Calculations on Re diffusion along the Ru(0001)/Ti-terminated TiN(111) coincidence interface (16:13 lattice match, 13.9° rotation, strains of 0.3% and 0.3% in TiN) with RPBE (remark: the same calculation in r2SCAN missed its lab check; an idealized interface) yield a migration barrier of the Re_Ru–V_Ru complex in the [2-1-10] direction of 2.68 eV and a migration barrier of the Re_Ru–V_Ru complex in the [01-10] direction of 2.68 eV.